transition-state theory on HSE06-D3(BJ)//r2SCAN+rVV10 gives the reaction RuO4 → RuO3* + O* (opening one of the surface's Si-O bonds) on dried a-SiO2 substrate with strained Si exposed at the surface and free OH at 1.4 groups/nm² (1.45 nm² cell, gas at 10 Pa) (remark: r2SCAN+rVV10 missed its lab check on sticking probabilities; a higher saddle may lie on the way; an unconfirmed saddle; one patch of a glass that a learned potential made; the product can fall back, so it assumes a further step that takes 1 s; the slab has a lower form; with estimated vibrations) a log10 of the net rate per site in s⁻¹ at 150 °C, for this reaction in the absence of competing ones of -0.1, a log10 of the net rate per site in s⁻¹ at 250 °C, for this reaction in the absence of competing ones of -2.6, a log10 of the net rate per site in s⁻¹ at 350 °C, for this reaction in the absence of competing ones of -4.3 and a log10 of the net rate per site in s⁻¹ at 450 °C, for this reaction in the absence of competing ones of -5.4.